{"formula": "Q³ α-cristobalite SiO2(101) surface (4.9 SiOH nm⁻²)", "case": "band of the bend of OH bonded to Si (mixed with the Si-O stretch of OH bonded to Si; motion of the slab's own bonds; the lower in wavenumber of 2 such; one mode per cell) at the reacting site before the step O-SiMe3* + WF6 → O-WF5* + SiMe3F (earlier: SiMe3(NMe2) binds at O-H and loses NMe2 as HNMe2), A_cell = 1.6 nm²", "xc": "rev-vdW-DF2", "remark": "not checked against measurements", "infrared intensity (per cell, field normal to the surface) [km/mol]": 0.2}